First-principles data

When the Mn_{Ga}-Al_{Ga} complex in wurtzite GaN (charge -1, spin 5/2, about C1 symmetry, nucleus: Ga with 4 N at 1.90 to 1.96 Å, 3.2 Å from the atom with the most spin) is calculated with HSE06 (remark: the isotropic part lacks core polarization), the gallium-69 hyperfine parameter along the principal axis of weakest coupling is 7.31 MHz, the intermediate-magnitude principal value of the ⁶⁹Ga hyperfine tensor is 8.15 MHz and the ⁶⁹Ga A-tensor eigenvalue of largest magnitude is 9.40 MHz. When the Ga_{Al}-F_{O} complex in corundum (Al2O3) (charge 0, spin 1/2, about C1 symmetry, nucleus: O with 3 Al at 1.81 to 1.93 Å and 1 Ga at 2.25 Å, 2.25 Å from the atom with the most spin) is calculated with r2SCAN on HSE06 geometries (remark: this charge is never the stable one), the e²qQ/h for ¹⁷O is 2.32 MHz and the N↑ − N↓ in the atom's Voronoi cell is 0.064 electrons. When the band of the twist of CH2 bonded to Al and C (mixed with the rock of CH3 bonded to C; one mode per cell) at the reacting site after the step O-H* + AlEt3 → O-AlEt2* + C2H6 on hydroxylated m-HfO2(-111) (2.3 terminal OH and 2.3 μ-OH per nm²) (simulation cell of 1.3 nm²) is calculated with r2SCAN+rVV10 (remark: such values missed their lab check in r2SCAN+rVV10; the product may have lower forms), the ν̃_harm is 1252 cm⁻¹ and the harmonic frequency with H replaced by D is 971 cm⁻¹. We ran HSE06 on r2SCAN geometries on an O atom (bonded to 3 In; to 4 In without the defect; 2.43 Å from the defect) at an O vacancy holding one H (charge +1; as H on metal; the missing O was bonded to 4 In; nearest metals In at 2.1 Å, In at 2.2 Å, In at 2.4 Å, In at 2.8 Å and Zn at 3.7 Å) in non-crystalline In-Zn oxide of metal composition In:Zn = 2:1 (remark: such values missed their lab check; a learned potential made the glass; the structure isn't a minimum in HSE06) and found that its NQCC C_Q for ¹⁷O is 5.46 MHz. We ran LDA on t-ZrO2:Tb (P42/nmc) with 18.8% Tb on the cation sublattice and 4.69% charge-compensating V_O on the O sublattice (zero stress, one Zr26Tb6O61 special quasirandom structure (SQS)) (remark: the same calculation in r2SCAN+rVV10 missed its lab check; the tetragonal cell is distorted, and is tetragonal only on average; nearer to cubic than to tetragonal) and found that its mean strain-clamped static permittivity, electronic plus ionic is 31.3, its lowest principal low-frequency permittivity at constant strain, electronic plus ionic is 29.0, its intermediate principal clamped static permittivity ε^S is 30.8 and its highest principal static relative permittivity at constant strain is 34.0. We ran binary-encounter-Bethe (BEB) theory on G0W0 levels//ωB97X-D3(BJ) on gaseous PCl2 (name: phosphorus dichloride) (remark: not checked against measurements) and found that its total electron impact ionisation cross-section at 70 eV is 10.4 Å², its total electron impact ionisation cross-section at 100 eV is 9.78 Å², its total electron impact ionisation cross-section at 200 eV is 7.39 Å², its total electron impact ionisation cross-section at 500 eV is 4.17 Å² and its total electron impact ionisation cross-section at 1000 eV is 2.48 Å². We ran r²SCAN on Li on Si's site in NiSi2 (space group Fm-3m) and found that its Bader charge on Li is 0.83 e, its Li site moment, m(Li) is 0 μB, its relaxation volume ΔV_rel is -4.9 Å3, its shortest Li-Ni interatomic distance is 2.43 Å and its shortest Li-Si interatomic distance is 2.63 Å. When SnHCl + BH3 → SnH2 + BH2Cl (gas-phase ligand exchange) is calculated with collision-limit rate theory on r2SCAN-D4//ωB97X-D3(BJ) (remark: not checked against measurements; no saddle was found, and the real rate may be far lower; the pair may be trapped as a complex), the base-10 logarithm of an upper limit to the limiting high-pressure rate constant k∞ in cm³ molecule⁻¹ s⁻¹ at 100 °C is -14.5, the base-10 logarithm of an upper limit to the limiting high-pressure rate constant k∞ in cm³ molecule⁻¹ s⁻¹ at 200 °C is -13.4, the base-10 logarithm of an upper limit to the limiting high-pressure rate constant k∞ in cm³ molecule⁻¹ s⁻¹ at 300 °C is -12.6 and the base-10 logarithm of an upper limit to the limiting high-pressure rate constant k∞ in cm³ molecule⁻¹ s⁻¹ at 400 °C is -12.1. We ran HSE06 on r2SCAN geometries on the 24 In atoms in non-crystalline In-Ga oxide of metal composition In:Ga = 1:2 (pristine, quenched model 8) (remark: such values missed their lab check, which had only other elements; a learned potential made the glass) and found that its site-averaged absolute value of C_Q for ¹¹⁵In (all In sites) is 220 MHz, its mean absolute value of C_Q (e²qQ/h) for ¹¹⁵In in the 14 InO5 polyhedra is 192 MHz and its mean absolute value of C_Q (e²qQ/h) for ¹¹⁵In in the 9 InO6 polyhedra is 255 MHz. When SiC (space group F-43m) (in uniaxial strain normal to (100), lateral lattice held) is calculated with RPBE (remark: not checked against measurements; in r2SCAN an instability sets in before the peak), the ideal strength with lateral strains fixed at zero (first peak in true stress) is 83.3 GPa and the ε_eng at peak tensile stress is 33 %. When the N_{i}-Sc_{Al} complex in wurtzite AlN (space group No. 186) (charge +2, spin 1/2, about Cs symmetry, nucleus: Al with 4 N at 1.86 to 1.92 Å, 3.37 Å from the atom with the most spin, mean of 2 alike) is calculated with HSE06, the ²⁷Al quadrupolar coupling constant is 4.33 MHz, the η is 0.57 and the N↑ − N↓ in the atom's Voronoi cell is 0.001 electrons. When Se on As's site in Al4Sb3As (space group P-43m) (an ordered alloy) is calculated with HSE06 (remark: a further charge may be stable; this method missed its lab check), the highest stable charge q is 1 e and the lowest stable charge state is 0.00 e.